According to r2SCAN meta-GGA, the point defect V_Ir^{×} in Sr2Ir2GaSi (P4mm) (24-atom supercell) has a mean density of states in a window of roughly ±0.4 eV centred on EF of 0.484 states/eV per atom.
At the optPBE-vdW level, TaPd2 (Immm) shows a mean density of states in a window of roughly ±0.4 eV centred on EF of 0.589 states/eV per atom.
At the HSE06 hybrid DFT level, the point defect Li_Ag (site 1 of 4) in Ba3Ag8 (Immm) (1 of 24 replaced) shows a mean density of states in a window of roughly ±0.4 eV centred on EF of 0.343 states/eV per atom.
At the r2SCAN meta-GGA level, ordered PtPd3As0.5P0.5 (Cm) shows a mean density of states in a window of roughly ±0.4 eV centred on EF of 0.466 states/eV per atom and an alloy formation enthalpy from the C2/m parent compounds PtPd3P and PtPd3As of 4.511 meV/atom.